CoIn5Yb (P4/mmm, #123) was studied in r²SCAN, where its plasma frequency equals 2.93 eV, its rms Fermi velocity equals 4.66 ×10⁵ m/s, its resistivity times mean free path equals 28.0 ×10⁻¹⁶ Ω m², its lowest plasma frequency equals 2.86 eV, its highest plasma frequency equals 2.96 eV and its resistivity times mean free path along best axis equals 28.0 ×10⁻¹⁶ Ω m².
Pt2RhZn3 (P4/mmm, #123) was studied in r²SCAN, where its states at the Fermi level per eV per atom of its element (Rh 4d) equals 0.26, its states at the Fermi level per eV per atom of its element (Pt 5d) equals 0.18 and its states at the Fermi level per eV per atom of its element (Zn 3d) equals 0.008.
Zn3MnSe4 (P-43m) was studied in r²SCAN, where its net moment equals 0.00 μB/atom.
CaRu4Sn6 (I-42m, #121) was studied in r²SCAN, where its absorption of a small sphere in water (400 to 700 nm) equals 8.8 μm²/μm³ and its absorption of a small sphere in water (700 to 1350 nm) equals 4.5 μm²/μm³.
Within r²SCAN+U, Ca2O6ScW (P2_1/c, #14) is found to have a site moments (W) of 0.43 μB.
Within r²SCAN, SrCu6Al (Immm) is found to have a mean Bader basin volume (Sr) of 19.5 Å³, a mean Bader basin volume (Cu) of 16.9 Å³ and a mean Bader basin volume (Al) of 9.6 Å³.
Within r²SCAN, Ac2LiPt4Si3 (P-4m2, #115) is found to have a volume of 19.1 Å³/atom.
Ba5OSe4 (I4, #79) was studied in r²SCAN+rVV10, where its energy of formation equals -2.40 eV/atom.